Calculated properties

Task: estimate the HSE06 (CP2K, on a learned potential's structure) result for the silicon atom hopping along the O-Si⁴⁺-O linkage in model A of the amorphous SiO2 network (around site 30, Si-O-Si bond angles of 127° and 132°).
Answer: reaction energy of the hop 1.38 eV

Q: What does HSE06 give for O hopping along Si⁰-Si³⁺-O at a Si(111)/SiO2 interface, model E (entry 15: Si-Si 2.37 Å, Si-O-Si 124°) at -1.5% strain with charge +1?
A: The reaction energy of the hop is 5.93 eV.

Task: estimate the r²SCAN (VASP, relaxed, arrangements: 3) result for S hopping along Si⁴⁺-O-Al(for Si⁴⁺) in amorphous SiO2, model B (across 1: Si-O-Si 114°) at -2.1% strain with charge -1.
Answer: reaction energy of the hop -0.290 eV

Task: estimate the r²SCAN (VASP, relaxed, mesh: 1, repeats: 2x2x1, spin orbit: False) result for selenium diffusion via the Si⁰–Si²⁺–O pathway at the -1.5% strained SiO2/Si(001) interface (model B, entry 21, d(Si–Si) = 2.35 Å, ∠Si–O–Si = 142°).
Answer: reaction energy of the hop 2.57 eV

Q: What does HSE06 (CP2K, on relaxed structures, arrangements: 3) give for Ge migration in the +1 charge state along Si⁴⁺-S-Si⁴⁺ (S substituting for O) in amorphous SiO2 (model B, across site 9, Si-O-Si angle 129°) under -3.9% strain?
A: The reaction energy of the hop is 0.150 eV.

Task: estimate the r²SCAN (VASP, on a learned potential's structure, repeats: 2x1x1) result for an elementary sulfur diffusion step along Si(2+)-O-Si(3+) at the interface between (111) silicon and SiO2 (model A, across site 12, bridge angle 135°).
Answer: reaction energy of the hop 0.210 eV

Task: estimate the HSE06 result for As hopping along Si³⁺-O-Si⁴⁺ in amorphous SiO2 with an oxygen vacancy (across 4: Si-O-Si 119°) with charge +1.
Answer: reaction energy of the hop 0.430 eV

Task: estimate the r²SCAN (CP2K, relaxed, force limit: 0.025) result for the Si diffusion hop via O-Si⁴⁺-NH, with NH on the O site, in SiO2/Si(001) interface model A (around site 19, ∠Si-O-Si = 144° and 155°).
Answer: reaction energy of the hop 0.770 eV

Task: estimate the r²SCAN (VASP, relaxed, cutoff ev: 600, force limit: 0.015) result for lithium diffusing along the Si²⁺-O-Si²⁺ bridge (site 15, bond angle 143°) in model B of the SiO2/Si(001) interface with a net charge of +1.
Answer: reaction energy of the hop -0.120 eV

Q: What does r²SCAN (VASP, on a learned potential's structure, repeats: 2x1x1) give for H hopping along O-Si⁴⁺-O at a thick Si(001)/SiO2 interface, model D (around 16: Si-O-Si 131° and 139°) with charge +1?
A: The reaction energy of the hop is 0.480 eV.

Q: What does HSE06 give for phosphorus diffusing along the Si²⁺–O–Si⁴⁺ bridge (across site 27, ∠Si–O–Si = 157°) in Si(001)/SiO2 interface model B with net charge +1?
A: The reaction energy of the hop is 0.580 eV.

Q: What does HSE06 give for B hopping along Si¹⁺-Si³⁺-O at a Si(110)/SiO2 interface, model E (entry 16: Si-Si 2.34 Å, Si-O-Si 128°) with charge +1?
A: The reaction energy of the hop is -0.330 eV.